First-principles data

When an ordered monolayer of the phosphonic acid C11H26NO3P (R-PO(OH)2 → RPO3H* + H*, R = 11-aminoundecyl, H* on a surface anion) on unpassivated (110) face of rutile-structured TiO2 (packing density 5.23 molecules/nm², 2 per supercell) is calculated with optB88-vdW on rev-vdW-DF2 geometries (remark: this kind of calculation missed its lab check; sensitive to the slab's thickness; such changes were mostly too negative; not every molecule is bonded to the surface; protons moved, so the layer isn't quite the equation's product), the ΔΦ (vacuum level shift, no band bending) is -1.17 eV.
We ran ωB97M-V/C-PCM//B3LYP-D4 on the breaking of the In-O bond in a cluster model of In2O3, In(OH)F(H2O)-OIn(OH)2(H2O), on reaction with F⁻ in the aqueous phase (3 additional explicit water molecules, 1 M etchant, pathway in which the metal first binds the incoming group) (remark: this method missed its lab check; the metal has fewer neighbors than in many solids, so may react far more easily than its film; the metal may hold too few waters; ωB97M-V's barriers on metals are below measured ones; forms with a further bridge, which can be much lower, were left out) and found that its largest free energy barrier at 25 °C measured from the reactants or any preceding minimum is 40.4 kJ mol⁻¹ and its log10 of the Eyring rate constant per bond (s⁻¹) at 25 °C and 1 M etchant is 5.7.
When the reaction SiBrI3* → SiBrI2* + I* on Si/Ti-terminated C54-TiSi2(131) (axes a < b < c) is calculated with rev-vdW-DF2 (remark: this method missed its lab check; it probably has a faster way to split; an earlier saddle may be higher; a reactant or product has no intact minimum; further bonds break past the saddle), the apparent activation energy relative to the gas-phase reactant is -3.18 eV.
When the reaction O-BCl2* + H2O → O-BCl(OH)* + HCl (co-reactant's ligand exchange; following O-H* + BCl3 → O-BCl2* + HCl; the grafted B is bonded to one O of the surface) on hydroxylated α-Al2O3(0001), with 15.3 bridging OH per nm² (1.37 nm² cell) is calculated with r²SCAN+rVV10 (remark: this method missed its lab check on barriers; a lower path may exist), the energy barrier relative to the adsorbed reactants is 0.43 eV, the ΔE‡ relative to separated reactants is -0.29 eV, the E(TS) − E(adsorbed products) is 0.84 eV and the maximum rise in energy from any state to a later one on the full reaction and desorption profile is 0.48 eV.
When Al-terminated Ni2Al3(10-11) with an adlayer of CH2CHCH2 (simulation cell of 1.21 nm² in the surface plane) is calculated with optB88-vdW//rev-vdW-DF2 (remark: not checked against measurements), the mean formation energy per adsorbate at 0.8 per nm², against CH4(g) and H2(g) is 1.49 eV, the mean formation energy per adsorbate at 1.7 per nm², against CH4(g) and H2(g) is 1.62 eV, the mean formation energy per adsorbate at 2.5 per nm², against CH4(g) and H2(g) is 1.69 eV, the mean formation energy per adsorbate at 3.3 per nm², against CH4(g) and H2(g) is 1.88 eV, the mean formation energy per adsorbate at 4.1 per nm², against CH4(g) and H2(g) is 2.09 eV and the mean formation energy per adsorbate at 5.0 per nm², against CH4(g) and H2(g) is 2.27 eV.
We ran B3LYP-D4/C-PCM on the first intermediate in the aqueous cleavage of the Si-O bond of SiF3-OSi(OH)3 (a cluster model of SiO2) by acid hydrolysis with H3O⁺ (2 further explicit waters, etchant at 1 mol/L, associative path; at this point: adduct) and found that its Si-O bond distance (bond to the leaving group) is 1.633 Å.
When atomic I on tetragonal-phase MoSi2(112), Si termination, precovered by 1.8 C6H6 groups per nm² (simulation cell of 1.65 nm² in the surface plane) is calculated with r²SCAN+rVV10//rev-vdW-DF2 (remark: the same calculation in rev-vdW-DF2 missed its lab check on clean surfaces; an adsorbed state may be short-lived), the adsorption energy (negative values indicate binding) is -2.62 eV.
When HCHO* → CH2* + O* on Ru(0001) at a MeCp precoverage of 1.9 nm⁻² (simulation cell of 1.59 nm² in the surface plane) is calculated with harmonic transition-state theory on RPBE//rev-vdW-DF2 (remark: any barrier to entering the layer is left out), the decadic logarithm of the reactive sticking coefficient at 300 °C in the absence of blocking by the layer is -6.4.